{"formula": "Pca2₁ ZrO2 with 25% Ti on the cation sites", "case": "cell relaxed to zero stress, single Zr24Ti8O64 SQS, all units switched together via the tetragonal structure", "xc": "HSE06 on r²SCAN+rVV10 geometries", "remark": "not checked against measurements; the tetragonal structure is distorted; the reversed state isn't stable", "ΔE‡ to reach the t phase [meV per formula unit]": 3.5}
{"formula": "non-centrosymmetric orthorhombic ZrO2 (Pca2_1) with a cation-site Y fraction of 12.5%, a compensating O-site vacancy fraction of 3.12% and dopant clustering on adjacent sites", "case": "Zr28Y4O62 cell relaxed to zero stress, spatially uniform P reversal passing through the tetragonal configuration", "xc": "r²SCAN+rVV10", "remark": "not checked against measurements; the polar phase is strongly distorted; the reversed state isn't stable", "ΔE‡ to reach the t phase [meV per formula unit]": 11.6}